{"formula": "In-Zn-O in the amorphous phase (In:Zn at. ratio 5:1)", "case": "O atom (bonded to 3 In; to 4 In without the defect; 3.65 Å from the defect) at interstitial H (charge -1; as a hydroxyl; nearest metals In at 2.7 Å, In at 2.7 Å, In at 2.9 Å, In at 3.3 Å and In at 3.3 Å)", "xc": "HSE06 on r2SCAN geometries", "remark": "such values missed their lab check; a learned potential made the glass; metals trap two of the electrons, and in HSE06 such forms are almost never as stable as charge +1; includes a lasting rearrangement of the glass", "¹⁷O C_Q [MHz]": 6.44}
{"formula": "rock salt Al0.75Sc0.25N with As on 2.08% of the anion sites", "case": "stress-free, one quasi-random Al36Sc12N47As cell", "xc": "PBEsol", "remark": "not checked against measurements", "a-axis lattice constant [Å]": 4.202}
{"formula": "In-Zn-O in the amorphous phase (In:Zn at. ratio 1:2)", "case": "O atom (bonded to 2 In and 2 Zn at 1.99 to 2.14 Å), pristine, quenched model 6", "xc": "r2SCAN with semicore states", "remark": "such values missed their lab check; a learned potential made the glass", "¹⁷O C_Q [MHz]": -2.55}
{"formula": "amorphous InGaZnO4 of low density (5.24 g/cm³)", "case": "O atom (neighbours Ga at 1.91 Å (which has 4 O), In at 2.18 Å (5 O), In at 2.22 Å (6 O), In at 2.23 Å (6 O)), defect-free, quenched sample 8, 1 eV broadening, energy scale calibrated to ZnO's measured peak", "xc": "r2SCAN with a full core hole", "remark": "not checked against measurements; a learned potential made the glass", "σ_peak (O K-edge absorption, 1st of 2 peaks) [Mb]": 1.00, "peak absorption cross section at the oxygen K edge (2nd peak out of 2) [Mb]": 0.91}
{"formula": "cubic gold", "sg": "Fm-3m", "case": "B–vacancy complex", "xc": "r2SCAN+rVV10 on rescaled r2SCAN geometries", "remark": "not checked against measurements", "base-10 logarithm of the number of vacancies per host atom needed to bind half of the boron atoms at 100 °C": -3.1, "base-10 logarithm of the number of vacancies per host atom needed to bind half of the boron atoms at 400 °C": -2.0, "base-10 logarithm of the number of vacancies per host atom needed to bind half of the boron atoms at 800 °C": -1.6}
{"formula": "m-zirconium oxide", "case": "substitutional silicon impurity at the zirconium site next to a substitutional gallium impurity at the zirconium site, charge 0, spin 1/2, about C1 symmetry, nucleus: Si with 4 O at 1.64 to 1.66 Å, part of the defect, 2.88 Å from the atom with the most spin", "xc": "HSE06", "remark": "a lower, rearranged state exists", "net unpaired spin inside the atomic Voronoi polyhedron [electrons]": -0.005, "s-orbital spin population in the atom's PAW sphere [electrons]": -0.002, "atomic p spin population ρ_p (PAW sphere) [electrons]": -0.004, "atomic d spin population ρ_d (PAW sphere) [electrons]": 0.001}
{"formula": "NH₂OH + SiH(SiH₃)(OSiH₃)₂ reaction yielding Si(ONH₂)(SiH₃)(OSiH₃)₂ + H₂ in water", "case": "1 M undissociated species in pure water, implicit solvent only", "xc": "DLPNO-CCSD(T)/CBS//B3LYP-D4 plus ωB97M-V/SMD solvation", "remark": "checked against only a few measurements", "Gibbs free energy change for the reaction at 25 °C [kJ mol⁻¹]": -82.1}
{"formula": "the aqueous cleavage of the Si-Ge bond of SiH-Ge at a corner of a ten-atom cage cut from silicon and capped with H, as on a (111) face, with Si elsewhere (a cluster model of SiGe) by HF2⁻", "case": "3 further explicit waters, etchant at 1 mol/L, associative path", "xc": "ωB97M-V/SMD//B3LYP-D4", "remark": "this method missed its lab check; rough, as its top isn't a saddle; ωB97M-V's barriers for Ge and SiGe are far above those from measured etch rates", "gas-phase electronic contribution to the activation free energy at 25 °C [kJ mol⁻¹]": -55.8, "contribution of implicit solvation to the free energy of activation at 25 °C [kJ mol⁻¹]": 88.5, "zero-point energy contribution to the Gibbs free energy of activation at 25 °C [kJ mol⁻¹]": 2.4, "thermal enthalpy term in the activation free energy at 25 °C [kJ mol⁻¹]": 3.3, "activation entropy term −TΔS‡ at 25 °C [kJ mol⁻¹]": 49.0}
{"formula": "a (001) superlattice of perovskite SrZrO3 and BaZrO3", "case": "1 and 1 cation planes in turn, stress-free, space group P21/m", "xc": "HSE06 on r2SCAN+rVV10 geometries", "remark": "not checked against measurements; its symmetry isn't settled", "theoretical bandgap [eV]": 4.99}
{"formula": "amorphous Ga-Zn oxide (Ga:Zn = 1:2)", "case": "O atom (neighbours Zn at 1.94 Å (which has 4 O), Zn at 1.99 Å (4 O), Zn at 2.00 Å (4 O), Zn at 2.00 Å (4 O)), defect-free, quenched sample 2, 1 eV broadening, energy scale calibrated to ZnO's measured peak", "xc": "r2SCAN with half a core hole", "remark": "not checked against measurements; a learned potential made the glass", "σ_peak (O K-edge absorption, 1st of 2 peaks) [Mb]": 1.60, "peak absorption cross section at the oxygen K edge (2nd peak out of 2) [Mb]": 0.52}
{"formula": "monoclinic gallia", "case": "substitutional strontium impurity at the gallium site, octahedrally coordinated Ga site, q = -1, without phonon-carrier scattering, orientation-averaged", "xc": "HSE06 (partly with r2SCAN force constants) + T-matrix and Boltzmann transport", "remark": "the same calculation in r2SCAN missed its lab check on dopants that give free carriers; the defect's scattering is probably a little low", "κ_lat(300 K) at a defect concentration of 1×10¹⁷ cm⁻³ [W/m-K]": 16.2, "phonon heat conductivity for 1 × 10¹⁸ defects per cubic centimetre at 300 K [W/m-K]": 16.2, "phonon thermal conductivity at 300 K and a defect density of 1 × 10¹⁹ cm⁻³ [W/m-K]": 15.6, "lattice contribution to the thermal conductivity at 300 K with 1 × 10²⁰ defects per cm³ [W/m-K]": 12.7, "lattice thermal conductivity (LTC) with 1 × 10^21 defects/cm^3 at T = 300 K [W/m-K]": 7.14}
{"formula": "V_O+NH near the interface of amorphous Al₂O₃ on amorphous In₃GaZn₂O₈", "case": "0.4 angstroms inside the In₃GaZn₂O₈ (amorphous) from interface 1", "xc": "TASK", "remark": "one site in one model; a metastable level in HSE06; the glass itself may hold the carrier; the passivant doesn't stay bonded at the defect; includes a wider rearrangement of the stack; its depth differs with its charge; the same calculation in HSE06 missed its lab check", "(+4/+3) charge transition level above the VBM of amorphous In₃GaZn₂O₈ [eV]": 0.15}
{"formula": "α-cristobalite SiO₂(101) surface with a single-silanol density of 4.9 nm⁻²", "case": "reaction O-SnMe(NMe2)2* + O3 → O-Sn(NMe2)2(OOOMe)* (oxidant's insertion; following O-H* + SnMe(NMe2)3 → O-SnMe(NMe2)2* + HNMe2; the grafted Sn is bonded to one O of the surface), A = 1.63 nm² per surface cell", "xc": "transition-state theory on rev-vdW-DF2//r2SCAN+rVV10", "remark": "not checked against measurements; a spin crossing wasn't calculated; a structure isn't fully relaxed; its electronic state is in doubt; one determinant describes ozone poorly; the surface has already gained unpaired spins", "log10 of the rate constant in s⁻¹ from the adsorbed state at 100 °C": 0.7, "log10 of the rate constant in s⁻¹ from the adsorbed state at 200 °C": 3.3, "log10 of the rate constant in s⁻¹ from the adsorbed state at 300 °C": 5.0, "log10 of the rate constant in s⁻¹ from the adsorbed state at 400 °C": 6.1}
{"formula": "amorphous In-Ga-Zn oxide (In:Ga:Zn = 5:1:3)", "case": "O atom (bonded to 1 In and 3 Zn; 2.78 Å from the defect) at interstitial H (charge +1; as a hydroxyl; nearest metals Zn at 2.4 Å, Zn at 2.5 Å, Zn at 2.5 Å, In at 2.6 Å and In at 2.7 Å)", "xc": "HSE06 on r2SCAN geometries", "remark": "such values missed their lab check; a learned potential made the glass; the structure isn't a minimum in HSE06; includes a lasting rearrangement of the glass", "¹⁷O C_Q [MHz]": -2.14}
{"formula": "In-Ga-O in the amorphous phase (In:Ga at. ratio 1:2)", "case": "In atom (bonded to 4 O; to 5 O without the defect; 2.69 Å from the defect) at an O vacancy (charge 0; the missing O was bonded to 2 In and 1 Ga; nearest metals In at 1.6 Å, Ga at 1.8 Å, In at 2.7 Å, Ga at 3.0 Å and Ga at 3.3 Å)", "xc": "HSE06 on r2SCAN geometries", "remark": "such values missed their lab check, which had only other elements; a learned potential made the glass", "¹¹⁵In quadrupolar coupling constant C_Q [MHz]": 296}
{"formula": "rhombohedral germanium monotelluride", "sg": "R3m", "case": "polar rhombohedral structure, in compression along [2-1-10], other stresses relaxed", "xc": "r2SCAN", "remark": "past the first instability in r2SCAN", "smallest eigenvalue ρv² of the acoustic tensor under 14% compressive strain [GPa]": 4.2, "smallest eigenvalue ρv² of the acoustic tensor under 16% compressive strain [GPa]": -0.2, "smallest eigenvalue ρv² of the acoustic tensor under 18% compressive strain [GPa]": -6.0, "smallest eigenvalue ρv² of the acoustic tensor under 19% compressive strain [GPa]": -14.9}